Computed values

HSE06 on r2SCAN+rVV10 geometries run on slab model of the tetragonal Hf0.5Zr0.5O2 (001) surface (P42/nmc, free-standing, 6 cation layers), indexed using lattice parameters 3.6, 3.6 and 5.2 Å, alternating planes of hafnium and zirconium, uptake of 2 H2O per 26 Å² cell on each face (remark: the same calculation in r2SCAN+rVV10 missed its lab check; the bare film is only metastable; it may have no barrier to the lower form; only metastable) finished: total-energy change on adsorption per H2O added to the pristine slab (negative if stabilizing) = -1.090 eV
r2SCAN+rVV10 run on isolated slab with 12 metal-atom layers built from bulk ferroelectric Pca21 ZrO2 in the (011) orientation, P ∥ c, F⁻(ads) on the P+ face and substitutional F_O on the P− face, 1 of each per 38 Å² cell (remark: not checked against measurements; the bare film is only metastable) finished: formation energy per surface charge pair from the bare film and HF, with H2O as byproduct (negative values are favorable) = -4.853 eV, ionisation energy minus that of the adsorbate-free film (taken from the bulk valence band edge, mean of both sides) = 1.03 eV
one-shot HSE06 on r2SCAN+rVV10 orbitals and geometries run on slab model of the tetragonal HfO2 (001) surface (P42/nmc, free-standing, 6 cation layers), Miller indices referred to a 3.6 × 3.6 × 5.2 Å cell, NH substituted for O, 2 per 25 Å² surface cell on each side (remark: not checked against measurements; the bare film is only metastable; it may have no barrier to the lower form; only metastable) finished: E(products) − E(reactants) per O replaced by NH when the bare slab reacts with NH3 and liberates H2O = 1.063 eV